transition-state theory on optB88-vdW//r2SCAN+rVV10 (no better than guessing on published processes) predicts that the initial uptake of trichloro(cyclopentadienyl)hafnium after the inhibitor bis(dimethylamino)dimethylsilane (100 Pa; a layer with a one-molecule gap in each cell wherever it stays) on Cu(111) (clean) vs. a-HfO2 (6.7 OH nm⁻²) (precursor pressure of 10 Pa) (remark: r2SCAN+rVV10 missed its lab check on sticking probabilities; first steps on ideal surfaces, not a film's selectivity; one patch of a glass that a learned potential made; the limits are for a further step that takes 1 s or no time; this approach missed its lab check on selectivity; uptake on HfO2 may be too high) has a lower limit of log_10[R_uptake(Cu(111))/R_uptake(HfO2)] at 150 °C of -8.9, a lower limit of log_10[R_uptake(Cu(111))/R_uptake(HfO2)] at 250 °C of -10.6, a lower limit of log_10[R_uptake(Cu(111))/R_uptake(HfO2)] at 350 °C of -11.5, a log10(uptake rate on Cu(111) / uptake rate on HfO2) at 150 °C, upper limit of 0.0, a log10(uptake rate on Cu(111) / uptake rate on HfO2) at 250 °C, upper limit of -0.3 and a log10(uptake rate on Cu(111) / uptake rate on HfO2) at 350 °C, upper limit of -0.6.